DFT results

Crystal	System	Method	Remark	Principal ⁸⁹Y hyperfine value (smallest in size) [MHz]	Principal ⁸⁹Y hyperfine value (middle in size) [MHz]	Principal ⁸⁹Y hyperfine value (largest in size) [MHz]
C-type yttrium(III) oxide	Hf replacing Y paired with a H interstitial (Hf_Y–H_i), charge -1, spin 1/2, on the Y site with 6 O at a mean 2.28 Å, about C1 symmetry, nucleus: Y with 6 O at 2.23 to 2.45 Å, with the most spin	hybrid DFT (HSE06)	hardly checked against measurements for such a metal; the orbital term is left out, and may be large; the isotropic part lacks core polarization	-30.7	-32.0	-42.5